Computed values

formula; symmetry; functional; Ag 4d contribution to N(E_F) in states per eV per Ag atom; Fe 3d contribution to N(E_F) in states per eV per Fe atom; Cl 3p contribution to N(E_F) in states per eV per Cl atom
Ag₂Cl₉FeRb₃; P-3m1, trigonal; r2SCAN+U+rVV10; 0.32; 0.010; 0.11